Simulation summary

bare Ta(110), surface Ta atom (bonded to 10 Ta, and to O of the adsorbate; 0.1 Å above the adsorbate-free surface's top heavy atom; one of 2 alike) beside intact adsorbed MeOH, coverage 0.81 per nm²; r2SCAN+rVV10 (remark: at best metastable, as a reacted form is lower); minimum bond distance r_min(Ta–Ta): 2.80 Å; longest Ta-Ta bond distance: 3.39 Å; d(Ta–O_ads): 2.38 Å